Computed values

Calculations on YAgSe2 (yttrium silver selenide) (space group P-42_1m) with HSE yield a calculated VBM–CBM gap of 1.87 eV.